Computed values

| Crystal | Case | Theory | Wiberg bond order from Nb to the ligand's O | Wiberg bond order from Nb to oxo | Wiberg bond order from Nb to hydroxide | Lowest Wiberg bond order from Nb to water | Highest Wiberg bond order from Nb to water |
|---|---|---|---|---|---|---|---|
| [NbO(NO3)(OH)2(H2O)2] (solvent: water) | distorted octahedral, singlet, ligand bound by 1 O; ligand, in any protonation state: nitrate | ωB97M-V/SMD//B3LYP-D4 with no outer waters | 0.20 | 1.91 | 0.91 | 0.29 | 0.32 |